First-principles data

## Ni3PbSbS2 (R-3m)
DFT (r2SCAN) results
magnetic moment: 0.0 μB/atom

## CrSiO4 (I41md, #109)
r2SCAN+U results
magnetic moment: 0.3 μB/atom

## vulcanite CuTe (Pmmn)
r2SCAN+rVV10 results
magnetic moment: 0.0 μB/atom

## Ca2MnOsO6 (P21/m, #11)
DFT (r2SCAN) results
magnetic moment: 0.0 μB/atom

## SrY2Al2O7 (I4/mmm, #139)
r2SCANh results
magnetic moment: 0.0 μB/atom

## Ag2RuO2(AsO4) (C2/m)
DFT (r2SCAN) results
magnetic moment: 0.0 μB/atom

## tetragonal Mn2Sb (P4/nmm)
DFT (r2SCAN) results
remark: the magnetic order is undecided
magnetic moment: 0.3 μB/atom
observed: saturation moment per atom 0.633 μB

## LiNi3Ti2O9 (P1, #1)
r2SCAN+U results
magnetic moment: 0.2 μB/atom

## CsTl4F5 (I-4, #82)
DFT (r2SCAN) results
magnetic moment: 0.0 μB/atom

## Li2FeO3 (Cmc21, #36)
r2SCAN+U results
magnetic moment: 0.0 μB/atom

## barium manganese trioxide (BaMnO3) (P-6m2, #187)
DFT (r2SCAN) results
magnetic moment: 0.0 μB/atom

## LuAgSe2 (R-3m)
DFT (r2SCAN) results
magnetic moment: 0.0 μB/atom

## LiCu2O2 (Cmcm, #63)
DFT (r2SCAN) results
magnetic moment: 0.0 μB/atom

## magnesium metaborate (MgB2O4) (C2/c, #15)
r2SCAN+rVV10 results
magnetic moment: 0.0 μB/atom

## CdV2O4 (I41/a, #88)
r2SCAN+U results
magnetic moment: 0.0 μB/atom

## Bi3Sb (Pnma, #62)
r2SCAN+D4 results
magnetic moment: 0.0 μB/atom

## SrSi2 (P4332)
r2SCAN+rVV10 results
magnetic moment: 0.0 μB/atom

## Cd2CoO4 (Imma, #74)
r2SCAN+U results
magnetic moment: 0.0 μB/atom

## NaCu2NbS4 (Ama2, #40)
DFT (PBE) results
magnetic moment: 0.0 μB/atom

## copper diarsenate (Cu2As2O7) (C2/m, #12)
vdW-DF3-opt2 results
magnetic moment: 0.0 μB/atom

## TlCr3V2S8 (Cm, #8)
DFT (r2SCAN) results
magnetic moment: 0.0 μB/atom

## vanadium(III) oxide bromide (VOBr) (Pmmn, #59)
r2SCAN+rVV10 results
magnetic moment: 0.0 μB/atom

## Ba2CePtO6 (Fm-3m, #225)
DFT (PBE) results
magnetic moment: 0.0 μB/atom

## K3Au3Bi2 (C2/m, #12)
r2SCAN+rVV10 results
magnetic moment: 0.0 μB/atom